Within mBEEF, a thin (10-11)-oriented layer of CoPt4 (≈7-Å-thick layer, film plane {733} in the underlying cubic frame, outermost Pt exchanged for Ir) is found to have a work function Φ of 5.7 eV.
Within HSE12s, a (0 0 1)-oriented simple cubic Po surface (9.9 Å thin film) is found to have a work function Φ of 4.4 eV.